Calculated properties

- zinc-blende GaP in F-43m, neutral Ga vacancy, 32-atom cell, P-rich: PET-OMat-S (machine-learned potential) defect formation enthalpy ΔH$_{f}$ 3.4 eV